DFT results

amorphous In-Ga-Zn oxide (In:Ga:Zn = 1:1:2), Zn atom (bonded to 4 O; 2.57 Å from the defect) at interstitial H (charge +1; as a hydroxyl; nearest metals Zn at 2.5 Å, Zn at 2.6 Å, Zn at 2.6 Å, Zn at 2.9 Å and Zn at 3.0 Å) by r2SCAN (remark: not checked against measurements; a learned potential made the glass; includes a lasting rearrangement of the glass; without the cell's charged background, about 0.2 eV higher per unit of positive charge; with the core hole its sign may differ) → initial-state contribution to the Zn 1s binding energy shift from the average over Zn atoms in the defect-free film -0.08 eV, Zn 1s BE shift (initial state only, same atom, defective minus pristine) 0.06 eV
gaseous AlF2, name: aluminium difluoride by CCSD(T)//ωB97X-D3(BJ) → adiabatic ionization potential 8.63 eV
the reaction AlFI2* → AlI2* + F* on Al/Ni-terminated NiAl(110) by RPBE//rev-vdW-DF2 (remark: a bond is so stretched that an adsorbate may be little more than its pieces) → intrinsic activation energy of the surface step, from the adsorbed reactant 0.66 eV
the aqueous cleavage of the Ge-O bond of Ge(OH)3-OSiH3 (a cluster model of SiGe's oxide) by HF with H3O⁺, 3 further explicit waters, etchant at 1 mol/L, its parts already together, associative path by ωB97M-V/SMD//B3LYP-D4 (remark: this method missed its lab check) → reactant-complex free energy at 25 °C, referenced to the free reactants 28.5 kJ/mol, first transition-state free energy with respect to infinitely separated reactants (germanium–fluorine bond formation and hydrogen transfer, 25 °C) 38.5 kJ/mol, G(first intermediate, adduct) − G(separated reactants) at 25 °C 29.4 kJ/mol, Gibbs free energy change from the separated reactants to the second intermediate, an adduct, at 25 °C 18.9 kJ/mol, Gibbs free energy of TS3 (Ge-O bond cleavage) relative to the separated reactants at 25 °C 24.9 kJ/mol, G_rel of the product complex (25 °C, reference: infinitely separated reactants) 23.9 kJ/mol
wurtzite GaN (P63mc), Ge on N's site, in its lowest form at each charge by DD-r2SCAN (remark: not checked against measurements) → (0/−1) thermodynamic transition level above the valence band edge 2.14 eV, rate of change with pressure of E_T − E_V for the (0/-1) level 8 meV/GPa, pressure coefficient of the depth of the (0/-1) charge transition level below the conduction band edge 30 meV/GPa
amorphous In-Zn oxide (In:Zn = 1:2), O atom (bonded to 4 Zn; 3.77 Å from the defect) at an O vacancy (charge +2; the missing O was bonded to 1 In and 3 Zn; nearest metals Zn at 2.0 Å, Zn at 2.2 Å, In at 2.4 Å, Zn at 2.7 Å and Zn at 3.3 Å) by LAK on r2SCAN geometries (remark: such values missed their lab check; a learned potential made the glass; includes a lasting rearrangement of the glass) → ¹⁷O NMR quadrupolar coupling parameter C_Q 2.44 MHz
Si–Ge bond cleavage in Si(GeH3)F2-GeH3 (a cluster model of SiGe) by HF in aqueous solution, 3 additional explicit water molecules, 1 M etchant, associative mechanism by PBE0-D3(BJ)/SMD//B3LYP-D4 (remark: this method missed its lab check; in ωB97M-V/SMD it lies below a neighboring minimum, so is no barrier from that side) → Gibbs energy ΔG of transition state 3 (involving 2 hydrogen transfers) at 25 °C referenced to the reactants at infinite separation 59.2 kJ/mol
reaction [Mn(H2O)6]²⁺ + C5H7O2⁻ ⇌ [Mn(C5H7O2)(H2O)4]⁺ + 2 H2O in aqueous solution, ligand, in any protonation state: acetylacetonate by r2SCAN-D4/SMD//B3LYP-D4 with no outer waters (remark: the same calculation in ωB97M-V/SMD missed its lab check; the method's mean absolute error on like measurements is 8.8 log units) → log10 of the association constant at 25 °C 13.6